| Crystal | Space group | Method | Computed Eg^dir [eV] | Computed Eg (with SOC) [eV] |
|---|---|---|---|---|
| Ac2AsH3 | C2/m | DFT-r2SCAN | 1.66 | 1.53 |